{"formula": "MgHgS2", "sg": "I-42d", "xc": "r2SCAN", "minimum magnesium–sulfur bond distance d_min [angstrom]": 2.45, "minimum mercury–sulfur bond distance d_min [angstrom]": 2.57}
{"formula": "TaCo2B2", "sg": "Cmc21", "xc": "r2SCAN", "mean net atomic charge of Ta from Bader analysis [e]": 1.67, "mean net atomic charge of Co from Bader analysis [e]": -0.20, "mean net atomic charge of B from Bader analysis [e]": -0.64}
{"formula": "Sr3Ir2Sn4", "sg": "C2/m, no. 12", "xc": "r2SCAN", "Drude plasma frequency [eV]": 2.79, "√⟨v_F²⟩ [×10⁵ m/s]": 3.87, "product of electrical resistivity ρ and carrier mean free path λ [×10⁻¹⁶ Ω m²]": 26.9, "ħω_p,min [eV]": 2.14, "ωp,max [eV]": 3.32, "ρλ along the most favorable axis [×10⁻¹⁶ Ω m²]": 21.7}
{"formula": "Ca6Pb2NF", "sg": "Fm-3m, no. 225", "xc": "r2SCAN", "formation enthalpy [eV atom⁻¹]": -1.4}
{"formula": "KZnInP2", "sg": "C2/m, no. 12", "xc": "r²SCAN+rVV10", "b-axis hole mass mh,b [mₑ]": 0.23, "m*h,a [mₑ]": 2.5, "effective mass of holes along c* [mₑ]": 24}
{"formula": "NbMn4Ir", "sg": "F-43m, no. 216", "xc": "r2SCAN", "number of 4d electrons per niobium atom in filled states": 4.4, "normalized first moment of the occupied Nb 4d projected density of states about EF [eV]": -2.49, "number of 3d electrons per manganese atom in filled states": 5.7, "normalized first moment of the occupied Mn 3d projected density of states about EF [eV]": -2.65, "number of 5d electrons per iridium atom in filled states": 8.0, "normalized first moment of the occupied Ir 5d projected density of states about EF [eV]": -3.03}
{"formula": "Li3Sr2IrO6", "sg": "P-1, no. 2", "xc": "r2SCAN", "electron effective mass me* at 4° from a [mₑ]": 23, "effective electron mass at 8° to the [01−1] direction [mₑ]": 36}
{"formula": "Fe6O7F5", "sg": "Pm", "xc": "r²SCAN+U", "46 component of the elastic stiffness tensor in Voigt notation [GPa]": 3.0}
{"formula": "Zr6P2S", "sg": "C2/m, no. 12", "xc": "r2SCAN", "imaginary dielectric function ε2 (interband only) at 0.5 eV": 49, "imaginary dielectric function ε2 (interband only) at 0.75 eV": 39, "imaginary dielectric function ε2 (interband only) at 1 eV": 37, "imaginary dielectric function ε2 (interband only) at 1.25 eV": 34, "imaginary dielectric function ε2 (interband only) at 1.5 eV": 27, "imaginary dielectric function ε2 (interband only) at 2 eV": 19}
{"formula": "benjaminite (Ag3Bi7S12)", "xc": "r2SCAN", "modulus of rigidity (G) [GPa]": 16.2, "elastic modulus (E) [GPa]": 43.1, "Poisson ratio": 0.33, "density [g/cm³]": 6.67, "bulk modulus of elasticity [GPa]": 39.7, "AU": 1.8}
{"formula": "KLiCdO2", "sg": "C2/m, no. 12", "xc": "r2SCAN", "me*[010] [mₑ]": 0.36, "mn* at 15° to the bc-plane normal [mₑ]": 0.41, "me* (15° from [001]) [mₑ]": 0.56}
{"formula": "Sc2NiGa5", "sg": "I4/mmm, no. 139", "xc": "r2SCAN", "Drude plasma frequency [eV]": 4.08, "√⟨v_F²⟩ [×10⁵ m/s]": 5.44, "product of electrical resistivity ρ and carrier mean free path λ [×10⁻¹⁶ Ω m²]": 17.5, "ħω_p,min [eV]": 3.44, "ωp,max [eV]": 4.36, "ρλ along the most favorable axis [×10⁻¹⁶ Ω m²]": 15.1}